Calculated properties

crystal	space group	system	functional	remark	result
AlN (aluminium nitride)	P63mc	ordered alloy formed by replacing 1 out of every 6 Al atoms with B, wurtzite phase, neutral Al5BN6 cell with P31m symmetry, sheared on the (10-10) plane in the [-12-10] direction, all other stresses relaxed to zero	RPBE	not checked against measurements; earlier instabilities weren't tested; the crystal gives way abruptly	theoretical shear strength at the first true-stress peak 18.9 GPa; engineering shear strain γ at the ideal shear strength 21 %
Si (elemental silicon)	Fd-3m	ordered alloy formed by replacing 1 out of every 8 Si atoms with Ge, cell formula Si7Ge, SG P-43m, charge 0, shear plane (111), shear direction [11-2], other σij = 0	HSE06 on r2SCAN geometries	not checked against measurements; a rough estimate, from a coarse k-mesh; earlier instabilities weren't tested	theoretical shear strength estimated at the r2SCAN peak-stress strain 9.29 GPa
GaN (gallium mononitride)	P63mc	wurtzite-type, sheared along [11-2-3] on (11-22) with the remaining stresses relaxed to zero	RPBE	the same calculation in r2SCAN missed its lab check	theoretical shear strength at the first true-stress peak 20.1 GPa